First-principles data

[rev-vdW-DF2] the reaction SiBrI3* → SiI3* + Br* on Si-terminated HfSi(210) (axes b < c < a) (remark: it probably has a faster way to split; a reactant or product has no intact minimum): d(Br–Si) at the transition state for the bond being cleaved = 2.92 Å, magnitude of the imaginary vibrational wavenumber at the saddle point, slab kept rigid = 11 cm-1, Bader charge on the adsorbate in the transition state (net) = -1.43 e